Computed values

Hf(HBr)(NH2)Br2* on Hf/N-terminated HfN(100) by rev-vdW-DF2 (remark: a structure isn't fully relaxed; a bond is so stretched that an adsorbate may be little more than its pieces; some starts fell apart, so it may be short-lived) -> d(Hf_ads–N_surf), shortest 2.14 angstrom, shortest bond from adsorbate Hf to surface Hf 3.12 angstrom, d(Br_ads–Hf_surf), shortest 2.78 angstrom, d(N_ads–Hf_surf), shortest 2.25 angstrom, longest intra-adsorbate Hf-Br bond length 2.65 angstrom, Hf-N bond length of the adsorbed species 2.23 angstrom